Computed values

When a neutral O interstitial defect (O<sub>i</sub>) in Co<sub>2</sub>Sb (space group P4/nmm) (24-atom supercell) is calculated with PBEsol, the mean density of states in a window of roughly ±0.4 eV centred on E<sub>F</sub> is 1.287 states/eV per atom, the degree of spin polarisation around E<sub>F</sub> is -34.93 % and the largest on-site spin moment is 0.917 μ_B.
We ran PBE on MAX-phase niobium gallium carbide and found that its mean density of states in a window of roughly ±0.4 eV centred on E<sub>F</sub> is 0.419 states/eV per atom.
When B4N3As (space group Pmm2) is calculated with PBEsol, the mean density of states in a window of roughly ±0.4 eV centred on E<sub>F</sub> is 0.040 states/eV per atom.
When AlB2-type YB2 (space group P6/mmm) is calculated with LDA, the mean density of states in a window of roughly ±0.4 eV centred on E<sub>F</sub> is 0.346 states/eV per atom.
When a neutral Sn monovacancy (V<sub>Sn</sub>) (site 1 of 2) in Ag<sub>11</sub>CuSn<sub>4</sub> (space group Fmm2) (32-atom supercell) is calculated with optB86b-vdW, the mean density of states in a window of roughly ±0.4 eV centred on E<sub>F</sub> is 0.278 states/eV per atom.
We ran PBEsol on NbTiC2 (space group P4/mmm) and found that its mean density of states in a window of roughly ±0.4 eV centred on E<sub>F</sub> is 0.312 states/eV per atom.
We ran r²SCAN+SOC on a Hf atom occupying a Zr lattice site (Hf<sub>Zr</sub>) in C14 ZrOs<sub>2</sub> (1 of 12 replaced) and found that its mean density of states in a window of roughly ±0.4 eV centred on E<sub>F</sub> is 0.840 states/eV per atom.
We ran r2SCAN on ZrTiSi<sub>4</sub> (space group Pm) and found that its mean density of states in a window of roughly ±0.4 eV centred on E<sub>F</sub> is 0.259 states/eV per atom.
We ran PBE+D3(BJ) on a neutral Pt interstitial in PtSSe (space group P-3m1) (24-atom cell) and found that its mean density of states in a window of roughly ±0.4 eV centred on E<sub>F</sub> is 0.320 states/eV per atom.
We ran PBE+D3(BJ) on 1T-TiS2 (space group P-3m1) (under +1.5% of biaxial strain in the (0001) plane) (remark: doubtful) and found that its mean density of states in a window of roughly ±0.4 eV centred on E<sub>F</sub> is 0.210 states/eV per atom.
We ran PBE+D3(BJ) on a neutral Te vacancy (site 3 of 3) in HfSnTe3S (space group Pm) (24-atom cell) and found that its mean density of states in a window of roughly ±0.4 eV centred on E<sub>F</sub> is 0.318 states/eV per atom.
When Ir<sub>2</sub>Pd (space group I4/mmm) (at a (001) biaxial strain of -0.8%) is calculated with rev-vdW-DF2 (remark: doubtful: the average over energy may be far from the value at the Fermi level itself, and can even change the other way), the mean density of states in a window of roughly ±0.4 eV centred on E<sub>F</sub> is 1.159 states/eV per atom.